Simulation summary

Formula  Space group  System  Theory  Remark  Highest-frequency Γ mode without LO–TO splitting [cm-1]
silver lutetium bromide (Ag3LuBr6)  R3, rhombohedral  on the lattice of Na3LuBr6  r²SCAN  without LO-TO splitting  165
Hf4Ta4Se3S  I4mm, tetragonal  -  r2SCAN+D3(BJ)  without LO-TO splitting  308
SrLaAuGa  F-43m  on the lattice of CaLaAuGa  r²SCAN  without LO-TO splitting  145
ZnAgRhH6  F-43m  -  PET-OMAD-S (machine-learned potential)  without LO-TO splitting  2011